Simulation summary

Formula; Case; Theory; Remark; Core-level Si 2p3/2 binding energy (from the vacuum level of the adsorbate-free surface, calibrated to one measured line) [eV]; Core-level Si 2p3/2 binding-energy shift (relative to the substrate's own line) [eV]
Si(100)-(2×1), with one H on each dimer atom; "surface Si atom (bonded to H and 2 Si, and to C of the adsorbate; 0.1 Å above the adsorbate-free surface's top heavy atom) beside reacted CO2 (inserted into a surface Si-Si bond), coverage 0.85 per nm²"; HSE06 ΔSCF on r²SCAN+rVV10 geometries; other products may be lower; 104.46; 0.55